Calculated properties

- In$_6$NAs$_5$ [P3m1]: r²SCAN formation energy -0.22 eV atom⁻¹
- FeCoPtNi [Pmmm]: PET-OMat-S (machine-learned potential) mean atomic volume 12.4 Å3/atom